DFT results

Ba<sub>2</sub>SrF<sub>6</sub> (space group Immm, #71) / PBE0 / calculated E<sub>gap</sub> 9.49 eV